Simulation summary

| Formula | Case | Functional | Remark | Intensity-weighted band center in the harmonic approximation [cm^-1] |
|---|---|---|---|---|
| a-SiO2 with 4.1 surface OH sites per nm² | band of the bend of OH bonded to Si (mixed with the rock of CH3 bonded to C; rock of CH2 bonded to C and N; the higher in wavenumber of 2 such; 2 modes per cell) at the reacting site after the step O-H* + SiMe3(NEt2) → O-SiMe2(NEt2)* + CH4, 1.5 nm² per periodic cell | DFT (PBEsol) | such values missed their lab check in r2SCAN+rVV10; one small patch, and a learned potential made the glass; the product may have lower forms | 1248 |